Compound, Symmetry, Case, Theory, Remark, Highest zone-center phonon frequency [cm-1]
Zr5VC2N4, "P-6m2, no. 187", -, PET-OMAD-S (machine-learned potential), without LO-TO splitting, 685
CdZn4Te5, "R3m, no. 160", -, SevenNet-l3i5 (machine-learned potential), without LO-TO splitting, 173
MgYAuGa, "F-43m, no. 216", uniaxial strain ∥ [110]: +2%, MACE-MPA-0 (machine-learned potential), without LO-TO splitting, 194
Ni2P, "I4/mcm, no. 140", at 8 gigapascals, r2SCAN, without LO-TO splitting, 424
TiAuIn, "F-43m, no. 216", -, PBEsol, without LO-TO splitting, 199
SnGeSe4, "C2, no. 5", -, PBEsol, without LO-TO splitting, 278
VRu2Zn, P4/mmm, at 4 GPa, PBEsol, without LO-TO splitting, 263
V4Ni, "C2/m, no. 12", -, HSE06, without LO-TO splitting, 322
InSbO3, "R3m, no. 160", at 1.5 gigapascals, LDA, without LO-TO splitting, 694
BiIn2SbTe6, "Pm, no. 6", -1.5% (001) biaxial strain, r2SCAN+D3(BJ), without LO-TO splitting, 168
KRhSe2, "R3m, no. 160", -, PET-OMat-S (machine-learned potential), without LO-TO splitting, 223
TaPt6Sn, "P4/mmm, no. 123", -, HSE06, without LO-TO splitting, 177
Sr3GeO5, "P-43m, no. 215", -, r2SCAN, without LO-TO splitting, 767
RuCu7, "Fm-3m, no. 225", -, GFN1-xTB (tight binding), without LO-TO splitting, 167
Ca2MgAsSb, "Cmc21, no. 36", at 6 gigapascals, PBEsol, without LO-TO splitting, 324
Y2Sc2AlN5, "R3m, no. 160", uniaxial strain ∥ [1-100]: +1%, HSE06, without LO-TO splitting, 683